Computed values

Compound & Space group & Method & Remark & Incompressibility [GPa] \\
\hline
SrIrRhB₂ & I4̄m2 & DFT-PBEsol & - & 103 \\
ordered Ge₁.₅Sn₀.₅O₃ & R3̄ & DFT-PBEsol & - & 110 \\
V₂Re & P3̄m1 & PET-MAD-S 1.6 (machine-learned potential) & - & 188 \\
Au2GaSb & R3m & DFT-PBEsol & - & 93 \\
Mg₄SnTe₅ & I4/mmm & MACE-MPA-0 (machine-learned potential) & - & 39 \\
KCdP & P6̄m2 & PET-OMAD-S (machine-learned potential) & - & 31 \\
TaNbCN & P6̄m2 & DFT-PBEsol & - & 320 \\
CoNi₂Pt₃Cu₆ & C2/m & EAM (force field) & - & 154 \\
ordered Mg₀.₄Cd₀.₄Zn₀.₂Te & R3m & DFT-PBEsol & - & 40 \\
Ti₄Ru₃Cu & Pmmm & DFT-PBEsol & - & 208 \\
ZrRuNiAl & F4̄3m & DFT-r2SCAN & - & 182 \\
WV₂SiC₄ & P3m1 & PET-OMAD-S (machine-learned potential) & - & 219 \\
Mg₂LaYNi₄Ga₄ & C2/m & PET-OMat-S (machine-learned potential) & - & 85 \\
Mg2ScWS6 & R3 & DFT-PBEsol & - & 86 \\
In₆TeS₁₂ & R3̄ & PET-OMat-S (machine-learned potential) & doubtful: it relaxed to a cell whose proportions differ from the given one's by over 8% & 25 \\
Ru₃RhAu₄ & C222 & PET-OMat-S (machine-learned potential) & - & 197 \\
CuPb₂As₃ & Cc & MACE-MPA-0 (machine-learned potential) & - & 50 \\
HfRhCuSi₂ & I4̄m2 & MACE-MPA-0 (machine-learned potential) & - & 170 \\
MgCdHgS₃ & P4̄m2 & DFT-PBEsol & - & 59 \\
Sc₆Cr₂InS₃ & C2/m & DFT-PBEsol & not the ground state & 72 \\
antiperovskite Sc₃CSn & - & PET-OMAD-S (machine-learned potential) & - & 103 \\
ordered Sc₀.₂₅In₀.₂₅Al₀.₅N & P2/m & DFT-PBEsol & - & 223 \\
Zr4IrCu & Cmmm & MACE-MPA-0 (machine-learned potential) & - & 143 \\
CaYTeSe & R3m & PET-OMat-S (machine-learned potential) & - & 52 \\
Y₂Rh & Fm3̄m & SevenNet-0 (machine-learned potential) & - & 77 \\
BaSrMg4Cu4 & Cmmm & DFT-PBEsol & - & 44 \\
Sn₂Pb₃Se₂Te₃ & R3m & PET-OMat-S (machine-learned potential) & - & 33 \\
Ag4SiGeSe5S & Cm & SevenNet-l3i5 (machine-learned potential) & - & 43 \\
BeZn₄S₅ & I4̄m2 & BEEF-vdW & - & 73 \\
Sc₃In₂Al₂N₇ & R3̄m & DFT-PBEsol & - & 213 \\
Cd₂SnPbGe₂P₂As₂ & P1 & DFT-PBEsol & - & 55 \\
CaZnGa₄O₈ & F4̄3m & PET-MAD-S 1.6 (machine-learned potential) & - & 172 \\